DFT results

Hf2MoNi (P4/mmm); r²SCAN; average Bader volume per Hf atom: 14.6 Å3; average Bader volume per Mo atom: 20.7 Å3; average Bader volume per Ni atom: 18.1 Å3
monoclinic Ba$_5$Pd$_2$Zn$_5$ intermetallic (C2/m); r²SCAN; average Bader volume per Ba atom: 31.4 Å3; average Bader volume per Pd atom: 29.5 Å3; average Bader volume per Zn atom: 32.5 Å3
Nb4SnGeB2 (P-6m2); r²SCAN; average Bader volume per Nb atom: 14.1 Å3; average Bader volume per Sn atom: 24.2 Å3; average Bader volume per Ge atom: 19.8 Å3; average Bader volume per B atom: 12.5 Å3
monoclinic AgIn$_5$S$_8$ (silver indium sulfide) (C2); r²SCAN+rVV10; average Bader volume per Ag atom: 22.1 Å3; average Bader volume per In atom: 18.9 Å3; average Bader volume per S atom: 29.6 Å3
tetragonal Zr$_2$RhPt$_9$ intermetallic (P4/mmm); r²SCAN; average Bader volume per Zr atom: 11.3 Å3; average Bader volume per Rh atom: 14.1 Å3; average Bader volume per Pt atom: 17.1 Å3
orthorhombic ZrZn$_5$ intermetallic (Cmmm); r²SCAN; average Bader volume per Zr atom: 15.0 Å3; average Bader volume per Zn atom: 15.8 Å3
orthorhombic Sr$_2$Si (Pnma); r²SCAN; average Bader volume per Sr atom: 23.2 Å3; average Bader volume per Si atom: 53.7 Å3
Fr2NaCeI6 (Fm-3m); r²SCAN+U; average Bader volume per Fr atom: 51.3 Å3; average Bader volume per Na atom: 9.8 Å3; average Bader volume per Ce atom: 21.9 Å3; average Bader volume per I atom: 57.7 Å3
orthorhombic YSc$_2$ intermetallic (Cmcm); r²SCAN; average Bader volume per Y atom: 27.6 Å3; average Bader volume per Sc atom: 26.7 Å3
triclinic Cr$_9$(PO$_4$)$_8$ (P$\bar{1}$); r²SCAN+U; average Bader volume per Cr atom: 9.5 Å3; average Bader volume per P atom: 2.8 Å3; average Bader volume per O atom: 14.8 Å3
Na3Pb2TaSe6 (C2/m); r²SCAN+rVV10; average Bader volume per Na atom: 9.8 Å3; average Bader volume per Pb atom: 24.7 Å3; average Bader volume per Ta atom: 13.8 Å3; average Bader volume per Se atom: 35.1 Å3
monoclinic NH$_4$B$_3$O$_5$ (C2/c); r²SCAN; average Bader volume per N atom: 14.7 Å3; average Bader volume per H atom: 2.5 Å3; average Bader volume per B atom: 1.3 Å3; average Bader volume per O atom: 13.7 Å3